[PBEsol0] Ba₄RhAsBrCl [P2/m], uniaxially strained by +2% along [010], zero transverse strain: computed lowest direct band-gap energy E_dir = 2.084 eV
[CAM-B3LYP] Ge5Si3 [Amm2]: computed VBM–CBM gap = 3.32 eV
[vdW-DF-cx] Na4Cl3Br [Pm-3m]: V/N = 23.9 A^3/atom
[optB88-vdW] CsMgZn₃As₃ [Pmm2]: formation enthalpy = -0.45 eV atom⁻¹
[r²SCAN] Ca₃SeTe₂ [Immm] (remark: without LO-TO splitting): highest Γ-point phonon frequency = 196 cm-1
[PBEsol] Zn₃S₂Te [Imm2]: V/N = 21.8 A^3/atom
[evGW0@r²SCAN] GaAl5PAs5 [P3m1]: computed lowest direct band-gap energy E_dir = 2.457 eV
[PBEsol] Sr₂SeTe [R3m] (remark: without LO-TO splitting): highest Γ-point phonon frequency = 163 cm-1
[PBEsol+DMFT] Sc₂PdAu [Fm3̄m]: maximum long-time d-shell magnetic moment in the paramagnetic phase = 0.015 μ_B, maximum instantaneous local moment of a d shell = 0.731 μ_B, quasiparticle mass enhancement 1/Z = 1.004
[LDA] Ni₂CuAl₂ [P3m1]: formation enthalpy = -0.40 eV atom⁻¹
[r²SCAN] Sr₂YNbO₆ [C2/m]: formation enthalpy = -3.44 eV atom⁻¹
[Stillinger-Weber (force field)] HgZn₃S₂Se₂ [P3m1]: bulk elastic modulus = 75 GPa
[PET-OMAD-S (machine-learned potential)] cubic perovskite BaNbO₃ [Pm3̄m], at 15 GPa: bulk elastic modulus = 245 GPa
[r²SCAN-L] Nb2Si [I4/mcm]: D(E) averaged from about 0.2 eV below to about 0.2 eV above EF = 0.700 states/eV per atom
[PET-OMat-S (machine-learned potential)] CaAg₅ [F4̄3m]: frequency of the lowest Γ-point optical mode (negative values denote imaginary frequencies) = 40.81 cm-1
[PBEsol] BaCdGaGe₂ [I4̄m2]: formation enthalpy = -0.37 eV atom⁻¹
[PET-MAD-S 1.6 (machine-learned potential)] LaZrCu₂Ga₂ [P6̄m2] (remark: without LO-TO splitting): highest Γ-point phonon frequency = 211 cm-1
[PBEsol] BiNbO4 [I41/a]: frequency of the lowest Γ-point optical mode (negative values denote imaginary frequencies) = 70.95 cm-1
[MS2] RbAuSe [Cmcm], in the CsAuSe lattice: mh* (harmonic average over directions) = 0.990 m_0
[DD-RSH-CAM] Zn₄SSe₃ [P3m1], at 3 GPa: computed VBM–CBM gap = 3.25 eV
[r²SCAN+SOC] TiNbNi2Zn2 [P-3m1]: V/N = 13.4 A^3/atom
[PET-OMat-S (machine-learned potential)] HgSn2ZnTe4 [C2/m]: frequency of the lowest Γ-point optical mode (negative values denote imaginary frequencies) = 28.06 cm-1
[PET-MAD-S 1.6 (machine-learned potential)] ZrNbCSi [P3̄m1]: formation enthalpy = -0.73 eV atom⁻¹
[PBEsol] RbMoF6 [R-3]: C13 = 4.25 GPa, C33 = 23.23 GPa, C44 = 3.66 GPa, maximum spin magnetic moment on a single atom = 0.598 μ_B, Poisson's ratio from the Hill-averaged bulk and shear moduli = 0.271, polycrystalline longitudinal sound velocity = 2.229 km s⁻¹